{"compound": "rock salt-type GaN:Dy (4.17% of cations)", "system": "fully relaxed, single Ga46Dy2N48 SQS", "method": "r2SCAN+rVV10", "remark": "this method missed its lab check", "energy relative to the wurtzite phase [meV per formula unit]": 825.3}